Calculated properties

Li4IBrCl2 (Pmn21, #31) / r2SCAN+rVV10 / distance to the next valence band: 0.00 eV
NaK3Si4 (P21/c, #14) / r²SCAN / distance to the next valence band: 0.00 eV
C13H9F2NO (P-1) / r2SCAN+rVV10 / distance to the next valence band: 0.00 eV
Zr7Sr2O16 (R-3, #148) / r²SCAN / distance to the next valence band: 0.13 eV
CuGaAl4Se8 (P-42m) / r²SCAN / distance to the next valence band: 0.00 eV
SnRb2BrCl5 (I4mm, #107) / r2SCAN+rVV10 / distance to the next valence band: 0.00 eV
SrScO4B (Pnma, #62) / r²SCAN / distance to the next valence band: 0.11 eV
NiBaH6 (R-3m, #166) / r²SCAN / distance to the next valence band: 0.15 eV
Cs2PbN2O6Cl2 (I41/amd, #141) / r²SCAN / distance to the next valence band: 0.00 eV
Mo2PrTlO8 (Pbcn, #60) / r²SCAN / distance to the next valence band: 0.00 eV
KNaReH9 (Pnma) / r²SCAN / distance to the next valence band: 0.00 eV
Cs3La2DyTe6 (C2/m) / r2SCAN+rVV10 / distance to the next valence band: 0.00 eV
C22H34Al2N2 (P-1, #2) / r2SCAN+rVV10 / distance to the next valence band: 0.00 eV
pyrite-type CdSe2 (Pa-3, #205) / r2SCAN+rVV10 / distance to the next valence band: 0.00 eV
Ag2TeCl6 (R-3) / r2SCAN+rVV10 / distance to the next valence band: 0.03 eV
cadmium phosphorus triselenide (R-3, #148) / r2SCAN+rVV10 / distance to the next valence band: 0.25 eV